Calculations on the ligand transfer F* + Hacac → acac* + HF, which hands acac to a top Ga atom (originally bonded to 6 F) on hexacoordinate site on the (01-12) face of GaF3 (2.01 nm² cell) with rev-vdW-DF2//r2SCAN+rVV10 (remark: not checked against measurements) yield an adsorption energy before reaction (negative if bound) of -1.90 eV and a reaction energy (from the separated reactants to the separated products) of -1.01 eV.
With optB86b-vdW on r2SCAN geometries, we obtain for K incorporated on the Ti sublattice in RuTi in Pm-3m (remark: not checked against measurements; may not be converged with the cell's size) a solution energy (against bulk K and bulk Ti) of 6.29 eV.
With r2SCAN meta-GGA, we obtain for an O atom (bonded to 3 Ga; 2.62 Å from the defect) at interstitial H (charge -1; as a hydroxyl; nearest metals Zn at 2.5 Å, Ga at 2.5 Å, Zn at 2.6 Å, Ga at 2.8 Å and Ga at 3.0 Å) in amorphous Ga-Zn oxide (Ga:Zn = 5:1) (remark: not checked against measurements; a learned potential made the glass; metals trap two of the electrons; without the cell's charged background, about 0.2 eV higher per unit of positive charge; with the core hole its sign may differ) an initial-state O 1s binding-energy shift (relative to its element's mean in the defect-free film) of -0.50 eV and an initial-state O 1s binding-energy shift (relative to the same atom without the defect) of -0.03 eV.
With r2SCAN+rVV10, we obtain for a monolayer of Ga2S2Se adopting the α-In2Se3 structure, layer sequence Se–Ga–S–Ga–S from top to bottom (relaxed from a polar start, fourfold metal below and sixfold above) (remark: not checked against measurements) a shortest Ga-S distance (Ga with 4 neighbors) of 2.19 Å, a longest Ga-S distance (Ga with 4 neighbors) of 2.34 Å, a Ga-Se distance (Ga with 6 neighbors) of 2.46 Å and a Ga-S distance (Ga with 6 neighbors) of 2.60 Å.
With CCSD(T)//ωB97X-D3(BJ), we obtain for the protolytic elimination of HBr from SiH2Br2 + H2 to form SiH3Br in the gas phase (remark: the same calculation in ωB97M-V missed its lab check on activation energies; its basis overbinds saddles with such heavy atoms, so the barrier is probably too low) an activation enthalpy at 298 K (from separated reactants, singlet path) of 216.0 kJ/mol.
Calculations on a Pca2_1 ZrO2 (111) slab in vacuum (6 cation layers) (polar axis c, 1×2 cell, with 2 × (OH⁻ added on the positive face and H⁺ added on the negative face), doped with 1 Si for Zr per 92 Å² cell, dopants in the outermost cation layer at the polarization's positive face) with LDA on r2SCAN+rVV10 geometries (remark: not checked against measurements; includes a lasting rearrangement of the host) yield a solution energy (taking up α-cristobalite and giving off monoclinic ZrO2) of -0.056 eV per Si.
With PBEsol on rescaled r2SCAN geometries, we obtain for interstitial F (F_i) diffusion in Nb2N in P-31m, trigonal (remark: not checked against measurements; the barrier for three-dimensional diffusion is at rougher settings; one hop wasn't confirmed by a DFT saddle, so a barrier may be higher) a migration barrier for diffusion in three dimensions (without zero-point energy) of 1.38 eV and a migration barrier for diffusion in three dimensions (with zero-point energy from r2SCAN) of 1.36 eV.
With HSE06 hybrid DFT, we obtain for a •As≡Ga3 dangling bond with an added H, near the interface of HfO2 on GaAs(110) (1.1 Å into the GaAs from interface 2, the lower (110) face of GaAs against HfO2) (remark: one site in one model; shallow levels aren't counted; a lower structure may be missing) a stable charge across the gap of GaAs of 0.00 e.
Calculations on Pca2₁ Hf0.5Zr0.5O2:C (1.56% anion-site substitution, 1.56% of O sites vacant for charge compensation) (stress-free, one quasi-random Hf16Zr16CO62 cell, uniform polarization reversal with the polar and spacer layers swapping roles) with r2SCAN+rVV10 yield a mean travel of the anions relative to the cations of 0.524 Å and an effective charge of an anion over its travel of -1.99 e.
Calculations on the Si dangling bond with one Ge and two O back-bonds close to the interface between a SiO2 overlayer and Ge(001) (1.1 Å into the amorphous SiO2 from interface 2, total charge 0, reaction: Si• + HCl → Si-Cl + H) with LC-ωPBE (remark: one path at one site in one model; not checked against measurements) yield a forward barrier of 0.19 eV.
Calculations on an interstitially incorporated O2 molecule in amorphous gallium-zinc oxide (Ga:Zn molar ratio of 1:5) (mean over sites beside voids) with HSE06 (relaxed in HSE06) + transition-state theory with r2SCAN prefactors (remark: a learned potential made the glass; not checked against measurements; it may sooner change its charge at most sites; a lower hop is often missed; one hop doesn't show how mobile it is) yield a log10 of the lowest-barrier hop's rate per second (charge 0, O2 moves to another place, at 100 °C) of -10.3, a log10 of the lowest-barrier hop's rate per second (charge 0, O2 moves to another place, at 250 °C) of -3.7 and a log10 of the lowest-barrier hop's rate per second (charge 0, O2 moves to another place, at 400 °C) of -0.1.
Calculations on gaseous SnCl2I (name: dichloroiodotin) with binary-encounter-Bethe (BEB) theory on G0W0 levels//ωB97X-D3(BJ) (remark: not checked against measurements) yield a total electron-impact ionization cross section at 70 eV of 16.1 Å², a total electron-impact ionization cross section at 100 eV of 14.9 Å², a total electron-impact ionization cross section at 200 eV of 11.0 Å², a total electron-impact ionization cross section at 500 eV of 6.07 Å² and a total electron-impact ionization cross section at 1000 eV of 3.59 Å².
Calculations on C on O's site next to Nb on Hf's site in monoclinic HfO2 in P21/c (charge 0, spin 1/2, on the O site with 4 Hf at a mean 2.20 Å, about C1 symmetry, nucleus: O with 3 Hf at 2.14 to 2.24 Å and 1 Nb at 2.23 Å, 2.53 Å from the atom with the most spin) with PBEsol on HSE06 geometries (remark: this charge is never the stable one) yield an isotropic ¹⁷O hyperfine coupling a of -22.8 MHz, an axial ¹⁷O hyperfine coupling b (A∥ = a + 2b) of -11.5 MHz, a quadrupole coupling eQVzz/h of ¹⁷O of -1.71 MHz and a net spin on the atom (in its Voronoi cell) of 0.074 electrons.
With ωB97X-D3(BJ), we obtain for the reactant complex of the gas-phase ligand exchange B(CH3)3 + SiH3N(CH3)2 → B(CH3)2(N(CH3)2) + SiH3CH3 (singlet) a B-C distance (bond that the reaction breaks) of 1.63 Å, a B-C Mayer bond order (bond that the reaction breaks) of 1.18, a Si-N distance (bond that the reaction breaks) of 1.80 Å, a Si-N Mayer bond order (bond that the reaction breaks) of 0.88, a B-N distance (bond that the reaction forms) of 1.74 Å and a B-N Mayer bond order (bond that the reaction forms) of 0.57.
Calculations on Ca/Ta-codoped ZrO2 in the antipolar Pbca phase, 6.25 cation% Ca and 12.5 cation% Ta (stress-free, one quasi-random Zr26Ta4Ca2O64 cell) with HSE06 on r2SCAN+rVV10 geometries (remark: not checked against measurements) yield a calculated band gap (counting any defect levels) of 4.8 eV.
Calculations on the etch step (*N)(*O)2Si(NH2) + HF(g) + NH3(g) → (*N)(*O)SiF(NH2) + *OH + NH3(g) (HF breaking the Si-O back bond, with NH3 as the proton's relay) on a-Si2N2O with coverages of 1.7 nm⁻² for NH2, 3.4 nm⁻² for OH and 3.4 nm⁻² for NH (at the Si that starts bonded to O at 1.63, O at 1.64, N at 1.71 and N at 1.72 Å, whose 1.63 Å bond breaks, 1.18 nm² cell) with HSE06-D3(BJ)//r2SCAN+rVV10 (remark: not checked against measurements; one patch of a glass that a learned potential made; one site of one small amorphous model; the surface is metastable, as it has a lower form) yield a reaction energy (from the separated reactants to the separated products, at the best site found) of -0.61 eV.
Calculations on a bilayer of HfSSe (S-Hf-Se from the bottom) in AbC AbC stacking (sites lettered from the bottom, anions in capitals) with HSE06-D3(BJ) on r2SCAN+rVV10 geometries (remark: not checked against measurements) yield an electrostatic potential step (vacuum above minus below) of -64.8 mV.
With r2SCAN meta-GGA, we obtain for an O atom (bonded to 2 Ga and 1 Zn; 3.61 Å from the defect) at an O vacancy holding one H (charge +1; as H on metal; the missing O was bonded to 3 Ga and 1 Zn; nearest metals Ga at 1.8 Å, Ga at 2.0 Å, Ga at 2.4 Å, Zn at 2.6 Å and Ga at 3.6 Å) in amorphous 1:4:1 indium-gallium-zinc oxide (remark: not checked against measurements; a learned potential made the glass; without the cell's charged background, about 0.2 eV higher per unit of positive charge; with the core hole its sign may differ) an initial-state O 1s binding-energy shift (relative to its element's mean in the defect-free film) of -0.48 eV and an initial-state O 1s binding-energy shift (relative to the same atom without the defect) of 0.12 eV.
Calculations on N diffusion along the coincidence interface of Rh(111) with β-Si3N4(0001) (matched at 25:3 surface cells, rotated by 30°, Si3N4 strained by 2% and 2%) with RPBE (remark: the same calculation in r2SCAN missed its lab check; an idealized interface) yield an activation energy including any defect formation (along [-101]) of 1.39 eV, an activation energy including any defect formation (along [1-21]) of 1.39 eV, an activation energy in the easiest direction minus the bulk's of 0.26 eV and an activation energy in the easiest direction minus the bulk's, plus the segregation energy of -1.02 eV.
Calculations on an O atom (bonded to 1 In and 2 Zn; to 2 In and 2 Zn without the defect; 2.56 Å from the defect) at an O vacancy with two H 4.1 and 4.2 Å away (charge 0; as two H on metals; the missing O was bonded to 4 In; the metals nearest to the vacant site are In at 2.3 Å, In at 2.6 Å, In at 2.6 Å, In at 2.8 Å and Zn at 3.0 Å) in amorphous In-Zn-O with In:Zn = 1:2 with r2SCAN meta-GGA (remark: such values missed their lab check; a learned potential made the glass) yield a quadrupole coupling C_Q of ¹⁷O of 4.44 MHz and a field-gradient asymmetry η of 0.85.
With rev-vdW-DF2, we obtain for the band of the umbrella of CH3 bonded to C (mixed with the wag of CH2 bonded to C and O; 2 modes per cell) at the reacting site after the step O-H* + SiMe3(OEt) → O-SiMe2(OEt)* + CH4 on α-cristobalite SiO2(101) with 4.9 single silanols per nm² (1.6 nm² cell) (remark: such values missed their lab check in r2SCAN+rVV10; the product may have lower forms) a harmonic wavenumber (intensity-weighted mean) of 1366 cm-1.
Calculations on the Si(OH)3-CH2F cluster (modelling a low-k film, as deposited or after a plasma) undergoing Si-C bond cleavage by OH⁻ in water (3 further explicit waters, etchant at 1 mol/L, associative path) with ωB97M-V/C-PCM//B3LYP-D4 (remark: this method missed its lab check; the change with temperature is unreliable) yield a log10 of the Eyring rate per bond in s⁻¹ (80 °C, 1 mol/L of etchant) of -1.2.
Calculations on F-doped amorphous In-Ga-O (one F_O, In:Ga = 1:5) (at an O site originally bonded to Ga at 1.80 Å, Ga at 1.85 Å, Ga at 1.95 Å) with DD-PBE0 (remark: a learned potential made the glass; not checked against measurements; one site in one model) yield a Fermi level, counted upwards from the conduction band minimum, at which the ion takes two electrons and parts into a neutral O vacancy and a distant ion (charge +1) of -0.54 eV.
Calculations on the complex formed by an interstitial F atom and In replacing Ga (F_i–In_Ga) in wurtzite GaN (charge 0, spin 1/2, about C1 symmetry, nucleus: N with 3 Ga at 1.90 to 1.99 Å and 1 F at 2.19 Å, with the most spin) with HSE06 hybrid DFT (remark: this charge is never the stable one) yield a principal ¹⁴N hyperfine value (smallest in size) of -6.86 MHz, a principal ¹⁴N hyperfine value (middle in size) of -7.10 MHz, a principal ¹⁴N hyperfine value (largest in size) of 113 MHz and a core-polarization part of the isotropic ¹⁴N hyperfine coupling of -40.8 MHz.
With HSE06 on r2SCAN geometries, we obtain for an O atom (of a hydroxyl; neighbours Ga at 1.89 Å (which has 5 O), In at 2.27 Å (5 O); H at 0.973 Å; 0.97 Å from the defect) at interstitial H (charge -1; as a hydroxyl; nearest metals Ga at 2.4 Å, Ga at 2.5 Å, In at 2.6 Å, In at 2.7 Å and Zn at 3.2 Å) in amorphous 3:1:2 indium-gallium-zinc oxide (remark: such values missed their lab check; a learned potential made the glass; it may ionize in a larger cell; metals trap two of the electrons, and in HSE06 such forms are almost never as stable as charge +1) a quadrupole coupling C_Q of ¹⁷O of 7.13 MHz and a field-gradient asymmetry η of 0.69.
With r2SCAN ΔSCF on r2SCAN+rVV10 geometries, we obtain for a surface Zr atom (bonded to 6 O, and to F of the adsorbate; 1.1 Å below the adsorbate-free surface's top heavy atom) beside intact adsorbed XeF2 on bare monoclinic ZrO2(-111) (coverage 0.75 per nm²) (remark: its lab check passed, but had no case like this; at best metastable, as a reacted form is lower; less sure for a transition metal in a compound) a core-level Zr 3d5/2 binding-energy shift (relative to the substrate's own line) of 0.31 eV, an initial-state part of the Zr 3d5/2 shift (relative to the substrate's own line) of 0.26 eV and a final-state (screening) part of the Zr 3d5/2 shift (relative to the substrate's own line) of 0.05 eV.
With r2SCAN+rVV10, we obtain for a neutral Sn atom on Al's site in AlN(10-10) surface without adsorbates (1.23 nm² cell) (remark: the reference's carrier lies at the surface, so it depends on that one's depth) a Bader charge of the Sn atom (in the top atomic layer) of 1.47 e, a Bader charge of the Sn atom (in the second atomic layer) of 2.05 e, a Bader charge of the Sn atom (in the third atomic layer) of 2.00 e, a Bader charge of the Sn atom (in the fourth atomic layer) of 2.04 e and a Bader charge of the Sn atom (in the sixth atomic layer) of 2.05 e.
Calculations on the transition state of the gas-phase protolysis InCp + CH3C(O)OH → In(CH3C(O)O) + CpH (singlet path) with ωB97X-D3(BJ) yield a In-C distance (breaking bond) of 2.87 Å, a In-C Mayer bond order (breaking bond) of 0.62, a H-O distance (breaking bond) of 1.26 Å, a H-O Mayer bond order (breaking bond) of 0.42, a In-O distance (forming bond) of 2.37 Å and a In-O Mayer bond order (forming bond) of 0.32.
Calculations on the complex formed by W replacing Hf and Mg replacing Hf (W_Hf–Mg_Hf) in ordered Hf0.5Zr0.5O2 in Pc, monoclinic (polar orthorhombic phase, Hf and Zr in alternate (001) planes, charge +1, spin 1/2, about C1 symmetry, nucleus: O with 2 Hf at 2.02 to 2.20 Å and 1 Zr at 2.16 Å, 2.64 Å from the atom with the most spin) with HSE06 hybrid DFT yield a principal ¹⁷O hyperfine value (smallest in size) of -0.58 MHz, a principal ¹⁷O hyperfine value (middle in size) of -0.74 MHz, a principal ¹⁷O hyperfine value (largest in size) of -29.3 MHz and a core-polarization part of the isotropic ¹⁷O hyperfine coupling of 7.91 MHz.
With GGA-PBEsol, we obtain for InAs in F-43m (under a constant hydrostatic pressure of 4 GPa, in tension along [100], other stresses relaxed, stress and strain counted from the hydrostatic state) (remark: not checked against measurements; in r2SCAN an instability sets in before the peak) an ideal tensile strength (first peak of the true stress) of 14.2 GPa and an engineering tensile strain at the peak stress of 27.5 %.
With rev-vdW-DF2, we obtain for BH2 adsorbed on Mo(321) precovered with 3.0 (CH3)3CN per nm² (1.67 nm² cell) (remark: this method missed its lab check on clean surfaces; the layer rearranges into a lower form than its reference; the search may have missed a lower arrangement of the layer; the clean surface's cell may differ in width) a change in adsorption energy from the clean surface (positive if weaker) of -0.21 eV.
With HSE06 hybrid DFT, we obtain for the complex formed by Ti replacing Si and P replacing Si (Ti_Si–P_Si) in β-Si3N4 (in its lowest form at each charge) (remark: not checked against measurements) a change in formation energy at a hydrostatic volume change of -1.5% (charge +1, Fermi level at the valence band top) of 86 meV, a change in formation energy at a hydrostatic volume change of +1.5% (charge +1, Fermi level at the valence band top) of -86 meV, a change in formation energy at -2% biaxial strain in the (001) plane (charge +1, Fermi level at the valence band top) of 33 meV, a change in formation energy at +2% biaxial strain in the (001) plane (charge +1, Fermi level at the valence band top) of -99 meV, a change in formation energy at -1% strain under uniaxial stress along [100] in the most favourable orientation (charge +1, Fermi level at the valence band top) of -8 meV and a change in formation energy at +1% strain under uniaxial stress along [100] in the most favourable orientation (charge +1, Fermi level at the valence band top) of -33 meV.